DFT results

r2SCAN meta-GGA gives a Si-for-B substitution adjacent to a Mg-for-B substitution in boron nitride in F-43m (net charge 0 e) an average partial charge from Bader analysis of 6 boron atoms 3.4 Å away from the defect center of 2.20 e, a net atomic charge from Bader analysis for one B atom 3.8 Å from the center of the defect of 2.20 e and a net atomic charge from Bader analysis for one B atom 3.9 Å from the center of the defect of 2.20 e.